Calculations on Sn2HfS5Se (Cm, #8) with PBE+D3(BJ) yield a formation energy of -0.83 eV per atom.
With PBE+D3, we obtain for Au4NaK (P6_3mc, #186) (remark: doubtful: it includes the strain energy of another functional's geometry) a formation energy of -0.16 eV per atom.
Calculations on GeSn2N4 (P21/m) with PBEsol yield a formation energy of 0.10 eV per atom.
With PET-OMAD-S (machine-learned potential), we obtain for Ru2GeSi (P2_1, #4) a formation energy of -0.51 eV per atom.
With PBE, we obtain for TiZrSe4 (Cmmm, #65) (remark: doubtful: it includes the strain energy of another functional's geometry) a formation energy of -1.06 eV per atom.
Calculations on a 2D slab of MoWTe2Se2 with PBEsol yield a formation energy of -0.39 eV per atom.
Calculations on TiZr2HfO8 (C222, #21) with PBEsol (remark: doubtful: it includes the strain energy of another functional's geometry) yield a formation energy of -3.42 eV per atom.
Calculations on HgCd2S2Se (P3m1, #156) with PET-OMAD-S (machine-learned potential) yield a formation energy of -0.46 eV per atom.
With revTPSS, we obtain for YLaBe2O5 (Cc, #9) (remark: doubtful: it includes the strain energy of another functional's geometry) a formation energy of -3.15 eV per atom.
With PBEsol, we obtain for GePbSi2C3Sn (Pm) a formation energy of 0.61 eV per atom.
With PET-OMAD-S (machine-learned potential), we obtain for PdAuSn2 (P-3m1) a formation energy of -0.40 eV per atom.
With MS2, we obtain for PbGeSSe (Pmn2_1, #31) (remark: doubtful: it includes the strain energy of another functional's geometry) a formation energy of -0.34 eV per atom.